Calculated properties

Q: What does LAK on r²SCAN geometries give for V-doped 3C-SiC (F-43m) with 6.25% of the Si sites substituted (3.0×10²¹ cm⁻³) (ordered neutral dopants, r2SCAN lattice parameters of the pristine host, site symmetry -42m, spin-orbit coupling neglected) (remark: not checked against measurements; another form is close in energy, and other methods may prefer it)?
A: The mean energy of the minority-spin V d level in the conduction band (above the valence band edge) is 3.67 eV, the bottom of the minority-spin V d level in the conduction band (above the valence band edge) is 2.65 eV, the top of the minority-spin V d level in the conduction band (above the valence band edge) is 4.94 eV, the filling of the minority-spin V d level in the conduction band is 0.0 % and the share on V of the minority-spin V d level in the conduction band is 66 %.

Task: estimate the PBEsol on r²SCAN geometries result for Ti diffusion via vacancies in AlMo3 (space group Pm-3n, #223) (substitutional on the Mo site, paired with V_Mo) (remark: not checked against measurements; an upper bound; activation energies built on it missed their lab check).
Answer: migration barrier (in all three dimensions) 3.51 eV and top of the highest hop in which the guest moves (above the lowest guest-vacancy pair) 2.92 eV

Task: estimate the rev-vdW-DF2 on r²SCAN+rVV10 geometries result for the reaction Si-O + HBr → Si-Br + H-O of one molecule with one Si-O bond in amorphous La2Si2O7 (lowest found in a search over such bonds) (remark: the same calculation in r2SCAN+rVV10 missed its lab check on reaction energies; a learned potential made the glass; the search is unsure in glasses with a metal).
Answer: reaction energy (from the free gas and the empty glass, negative if favourable) -0.48 eV

Q: What does LAK on r²SCAN geometries give for GaSb:Sn (F-43m, N_Sn = 2.7×10²⁰ cm⁻³, 1.56% of Ga sites) (periodically repeated neutral impurity, at the pure host's r2SCAN+rVV10 lattice constants, SOC not included) (remark: not checked against measurements)?
A: The band velocity relative to the undoped band's (corrected for the array's band folding, at the Fermi surface) is 0.97, the spectral weight kept by the unfolded band (at the Fermi surface) is 89 %, the share of the band on Sn (at the Fermi surface) is 5.1 % and the share of the band on the replaced atom before doping (at the Fermi surface) is 0.8 %.

Task: estimate the B3LYP-D4/C-PCM result for the breaking of the Sc-O bond in a cluster model of Sc2O3, Sc(OH)2(H2O)-OSc(OH)2(H2O), on reaction with HCl in the aqueous phase (microsolvated by 3 additional H2O, c(preassociated etchant) = 1 mol/L, entering ligand first adds to the metal center) (remark: this method missed its lab check; the metal has fewer neighbors than in many solids, so may react far more easily than its film; the metal may hold too few waters; ωB97M-V's barriers on metals are below measured ones; forms with a further bridge, which can be much lower, were left out).
Answer: Gibbs energy rise at 25 °C (between the two points that set ωB97M-V's barrier) 39.9 kJ/mol

Task: estimate the r²SCAN+rVV10 result for the etch step (*Ge)(*Si)GeCl2 + H(g) → (*Ge)GeHCl2 + *Si• (H• breaking the Ge-Si back bond, from the Ge side; once the site has reacted with 1 Cl2) on Si0.5Ge0.5(100)-(2×1), with one Cl on each dimer atom (at a site with one Ge that starts bonded to Cl at 2.18, Cl at 2.27, Si at 2.44 and Ge at 2.52 Å, whose 2.44 Å bond breaks, 1.22 nm² cell) (remark: includes the strain of a crowded layer; one random arrangement of the alloy).
Answer: Ge-H distance at the transition state (a bond that the reaction forms) 2.81 Å and Ge-Si distance at the transition state (a bond that the reaction breaks) 2.45 Å

Q: What does a mean-field microkinetic model on r²SCAN+rVV10//rev-vdW-DF2 (worse than guessing on published processes) give for thermal ALD of Pt on Pt(111) from Pt(CH3)3Cp, then NH3 (doses: 10 Pa for 2 s then 100 Pa for 10 s, with 5 s purges) (remark: this model missed its lab check; the precursor already loosens a ligand as it lands; the model has no sink for the precursor's carbon, so any that stays limits growth; no growth of Pt, with solid C favoured; that may be false, as this functional puts deposition too far uphill; not yet steady)?
A: The net Pt growth per cycle (100 °C) is 0.00 atoms/nm².

Q: What does HSE06 give for near-interface C_O plus H in an a-Al2O3/a-InGaZnO4 stack (depth in a-InGaZnO4 = 6.3 Å, relative to interface 2) (remark: one site in one model)?
A: The net spin moment (charge state +3) is 0.00 μB.

Q: What does rev-vdW-DF2 give for the reaction SiHCl3* → SiHCl2* + Cl* on Ni/Si-terminated NiSi(111) precovered with 1.9 acac per nm² (1.54 nm² cell, acac: acetylacetonate) (remark: not checked against measurements)?
A: The reaction energy (each species adsorbed separately) is -1.18 eV.

Q: What does r²SCAN give for an O atom (bonded to 3 Ga; 2.22 Å from the defect) at an O vacancy holding two H (charge +2; as one H on metal and a hydroxyl; the missing O was bonded to 1 In, 1 Ga and 1 Zn; nearest metals Ga at 2.0 Å, In at 2.2 Å, Zn at 2.2 Å, Ga at 3.2 Å and Ga at 3.8 Å) in amorphous indium gallium zinc oxide with an atomic ratio of In:Ga:Zn = 1:4:1 (remark: not checked against measurements; a learned potential made the glass; without the cell's charged background, about 0.2 eV higher per unit of positive charge; with the core hole its sign may differ)?
A: The initial-state O 1s binding-energy shift (relative to its element's mean in the defect-free film) is -0.03 eV and the initial-state O 1s binding-energy shift (relative to the same atom without the defect) is 0.72 eV.

Q: What does PBE0-D3(BJ)/SMD//B3LYP-D4 with no outer waters give for the aqueous conversion of [Zr(C2H5O2)(OH)(H2O)5]²⁺ (distorted capped octahedral, singlet, ligand bound by 1 alcohol O, protonated at alcohol O) to [Zr(C2H6O2)(OH)2(H2O)4]²⁺ (pentagonal bipyramidal, singlet, ligand bound by 1 alcohol OH, protonated at alcohol O and coordinated alcohol O) (balanced by liquid water; ligand, in any protonation state: ethylene glycol) (remark: not checked against measurements)?
A: The standard Gibbs energy change at 25 °C is 13.3 kJ/mol.

Task: estimate the r²SCAN+rVV10 result for an O vacancy near the interface of amorphous Al2O3 on SnO(001) (2.6 Å into the amorphous Al2O3 from interface 2, at a site bonded to 3 Al, Fermi level at the VBM of SnO, against O2 molecules) (remark: one site in one model; a lower structure may be missing; not checked against measurements).
Answer: formation energy (charge +2) 6.51 eV

Q: What does r²SCAN with HSE06 band edges give for Ir on Ti's site in rhombohedral BaTiO3 (space group R3m) (in the growth that favours it most, with chemical potentials relative to the elements of 0 eV for Ir and -7.78 eV for Ti) (remark: not checked against measurements)?
A: The formation energy with Fermi level in mid gap is 0.28 eV.

Task: estimate the harmonic transition-state theory on RPBE//rev-vdW-DF2 result for the reaction Al(CH3)2Cl* → Al(CH3)Cl* + CH3* on Al-terminated Al3Ti(110) precovered with 6.4 I per nm² (1.4 nm² cell) (remark: the layer has a lower arrangement that the search missed; the barrier may be too high, as the path starts above the reactants' lowest state; the surface itself rearranges; counts from the reactant's rearranged layer; the top may be too high, as its layer is in a higher form than the reactant's; DFT didn't follow the whole path; may be too fast, as any rise to the separated fragments isn't counted).
Answer: log10 of the reaction probability per collision from the gas (300 °C, if the layer doesn't block it) -35.3

Task: estimate the r²SCAN on r²SCAN+rVV10 geometries result for 2H-stacked MoTe2 (P63/mmc) in which antimony substitutes for 1% of the tellurium atoms (impurity density 2.6×10²⁰ cm⁻³) (layered bulk crystal, periodic neutral dopants, pristine r2SCAN+rVV10 cell, no SOC) (remark: not checked against measurements; the sampled k-points may miss some valleys).
Answer: Fermi level below the valence band edge (undoped host with as many holes in jellium) 0.096 eV

Q: What does r²SCAN+rVV10 give for a surface Si atom (bonded to 3 C, and to C and Zn of the adsorbate; 0.1 Å below the adsorbate-free surface's top heavy atom) beside reacted ZnEt2 (split into C2H5Zn (on C and Si) and C2H5 (on Si)) on non-passivated (11-20) surface of 4H-SiC (adsorbate coverage of 0.93 per nm²) (remark: other products may be lower)?
A: The shortest bond length Si-C is 1.79 Å, the longest bond length Si-C is 1.93 Å, the bond length Si-C (to the adsorbate) is 2.20 Å and the bond length Si-Zn (to the adsorbate) is 2.55 Å.

Q: What does LDA give for polar orthorhombic (Pca21) Hf0.75Zr0.25O2 with Si on 3.12% of the cation sites (0 GPa, one Hf23Zr8SiO64 quasirandom supercell, spatially uniform +P to −P switching, tetragonal pathway) (remark: the same calculation in r2SCAN+rVV10 missed its lab check; the tetragonal structure is distorted; real films switch at far lower fields)?
A: The intrinsic coercive field from the path's steepest slope (forward) is 13.6 MV/cm and the intrinsic coercive field from the path's steepest slope (backward) is 12.1 MV/cm.

Q: What does r²SCAN+rVV10 give for an adsorbed Fe monomer on Si(100)-(2×1) with one Cl at each end of every surface dimer (remark: this method missed its lab check on metal adatoms; one such structure, met by chance)?
A: The adsorption energy from the free atom, once it has entered or rearranged the surface is -3.225 eV.

Q: What does LAK on r²SCAN geometries give for an O atom (bonded to 2 Ga and 2 Zn; 2.76 Å from the defect) at an O vacancy (charge +2; the missing O was bonded to 2 Ga and 1 Zn; nearest metals Ga at 1.7 Å, Ga at 2.0 Å, Zn at 2.3 Å, Ga at 2.6 Å and Ga at 2.7 Å) in amorphous Ga-Zn oxide (Ga:Zn = 1:1) (remark: such values missed their lab check; a learned potential made the glass)?
A: The quadrupole coupling C_Q of ¹⁷O is 2.08 MHz.

Task: estimate the r²SCAN+rVV10 + SOC result for Pd_i (intralayer) in free-standing monolayer 2H-MoSe2 (remark: the same atoms are lower as another defect; such values missed their lab check).
Answer: transition level above valence band (0/-1) 1.32 eV, transition level below conduction band (0/-1) 0.15 eV, transition level relative to the vacuum level (0/-1) -4.16 eV, transition level above valence band (-1/-2) 2.03 eV, transition level below conduction band (-1/-2) -0.57 eV and transition level relative to the vacuum level (-1/-2) -3.45 eV

Task: estimate the HSE06 result for vanadium (V, which isn't a vacancy) on Sn's site in rutile SnO2 (space group P42/mnm) (in its lowest form at each charge) (remark: the supercell may bias an open shell's anisotropy; not checked against measurements).
Answer: slope of the formation energy with tensile biaxial strain in the (001) plane (charge -1, Fermi level at the valence band top) 35 meV/% and slope of the formation energy with tensile strain under uniaxial stress along [100] (charge -1, Fermi level at the valence band top) 7 meV/%

Q: What does r²SCAN-D4/SMD//B3LYP-D4 give for the reaction in which H2O2 oxidizes the Si-Si bond of the silicon model cluster SiH2(SiH3)-SiH3 in water (stepwise oxidation mechanism, 2 additional explicit waters, etchant concentration 1 mol/L) (remark: this method missed its lab check)?
A: The Gibbs energy barrier at 25 °C (largest rise from the reactants or any minimum reached first) is 117.3 kJ/mol and the log10 of the Eyring rate per bond in s⁻¹ (25 °C, 1 mol/L of etchant) is -7.8.

Q: What does G0W0@ωB97X-D3(BJ)//ωB97X-D3(BJ) give for gaseous Ru(allyl)Cl(CO)2 (name: (allyl)dicarbonylchlororuthenium) (remark: not checked against measurements)?
A: The binding energy of occupied level 13 (counted from the highest, with levels of like energy grouped) is 19.2 eV, the binding energy of occupied level 14 (counted from the highest, with levels of like energy grouped) is 19.6 eV, the binding energy of occupied level 15 (counted from the highest, with levels of like energy grouped) is 22.6 eV, the binding energy of occupied level 16 (counted from the highest, with levels of like energy grouped) is 23.1 eV, the binding energy of occupied level 17 (counted from the highest, with levels of like energy grouped) is 26.0 eV and the binding energy of occupied level 18 (counted from the highest, with levels of like energy grouped) is 35.0 eV.

Task: estimate the r²SCAN result for intergranular diffusion of S along the Σ9 (114)[1-10] symmetric tilt boundary in fcc Cu (remark: this method missed its lab check).
Answer: migration barrier of the pair of substitutional S and a vacancy on Cu sites (along [1-10]) 0.62 eV, migration barrier of the pair of substitutional S and a vacancy on Cu sites (along [22-1]) 0.87 eV, migration barrier of the S interstitial or interstitialcy (along [1-10]) 0.35 eV and migration barrier of the S interstitial or interstitialcy (along [22-1]) 1.25 eV

Q: What does r²SCAN give for α-Ga2O3 (R-3c) with H on 2.08% of the O sites (1.3×10²¹ cm⁻³) (periodic array of neutral dopants, at the undoped r2SCAN lattice, no spin-orbit coupling) (remark: the same calculation in HSE06 missed its lab check)?
A: The theoretical change in the band gap (undoped host with as many electrons in jellium) is -0.018 eV, the optical effective mass (undoped host with as many electrons in jellium) is 0.437 m_e and the unscreened plasma energy (undoped host with as many electrons in jellium) is 2.02 eV.

Q: What does binary-encounter-Bethe (BEB) theory on G0W0 levels//ωB97X-D3(BJ) give for gaseous InMeBr2 (name: dibromo(methyl)indium) (remark: not checked against measurements)?
A: The electron energy at the peak of the ionization cross section is 66 eV.

Task: estimate the PBEsol on rescaled r²SCAN geometries result for S at a vacancy trap on the Rh sublattice of rhodium silicide (RhSi) (space group Pnma, #62) (remark: not checked against measurements).
Answer: log10 of the vacancies per host atom needed to trap half of the S (100 °C) -49.1, log10 of the vacancies per host atom needed to trap half of the S (400 °C) -27.5 and log10 of the vacancies per host atom needed to trap half of the S (800 °C) -17.6

Task: estimate the rev-vdW-DF2 with spin-orbit coupling result for an antiparallel bilayer of H-WTe2 on GaS in AbbA CbC stacking (bottom-up stacking notation, uppercase anions, strained into a commensurate 1×1 cell) (remark: not checked against measurements).
Answer: valence band maximum relative to the vacuum above (at K) -4.666 eV, share of the valence band maximum on layer 1 from the bottom 0.00 %, share of the valence band maximum on layer 2 from the bottom 100 %, conduction band minimum relative to the vacuum above (at K) -3.965 eV, share of the conduction band minimum on layer 1 from the bottom 0.00 % and share of the conduction band minimum on layer 2 from the bottom 100 %

Q: What does PBEsol on r²SCAN geometries give for Rh diffusion via vacancies in AlTiN2 (space group I41/amd, #141) (alloy with ordered site occupancy, diffusing atom at a N lattice site, forming a pair with a missing N atom) (remark: the same calculation in r2SCAN missed its lab check)?
A: The activation energy of diffusion at a fixed vacancy concentration is 2.64 eV.

Q: What does HSE06 give for O_N near the Si3N4/GaN polar-face interfaces (6.0 Å into the GaN from its (000-1) nitrogen-face interface with Si3N4 (interface 2)) (remark: one site in one model; shallow levels aren't counted)?
A: The stable charge across the gap of GaN is 1 e.

Q: What does r²SCAN+rVV10 give for the band of the antisymmetric C-H stretch of CH3 bonded to C (6 modes per cell) at the reacting site before the step O-H* + O-SiH2(NHtBu)* → (O)2SiH2* + tBuNH2 (earlier: SiH2(NHtBu)2 binds at O-H and loses NHtBu as tBuNH2) on OH-terminated amorphous InGaZnO4 (6.9 OH nm⁻²) (lateral cell size 1.2 nm²) (remark: not checked against measurements; one small patch, and a learned potential made the glass)?
A: The infrared intensity (per cell, field normal to the surface) is 40 km/mol.

Task: estimate the TASK on r²SCAN+rVV10 geometries result for a parallel-plate capacitor of wurtzite-type Al0.67Sc0.33N(0001) with both Pt(111) plates grounded (thickness 8 cation planes, zigzag-ordered alloy, fcc Pt electrode strained to the film, abrupt single-domain model, Sc on every terminal cation site at the top interface, polarization oriented away from the top interface) (remark: not checked against measurements).
Answer: shift of the top interface's electron barrier from the stoichiometric interface's 0.42 eV